Simulation summary

Compound & Case & Functional & Remark & Calculated gap of the cell at Γ (at the transition state) [eV] & Calculated gap of the cell at Γ (in the product) [eV] \\
\hline
amorphous organosilicate dielectric (SiCOH) with a CH$_2$ bridge fraction of 0.25 (model composition Si$_{32}$C$_{16}$O$_{48}$H$_{32}$) & reaction Si-O + HCl → Si-Cl + H-O of one molecule with one Si-O bond, a single typical 1.62 Å bond between the attacked Si (bound to 4 O) and the leaving O (bound to 2 Si, bond angle 144°) & PBE0-D3(BJ) on r2SCAN+rVV10 geometries & the glass is a bond-switching model; the attacked bond doesn't fully break & 6.91 & 7.02 \\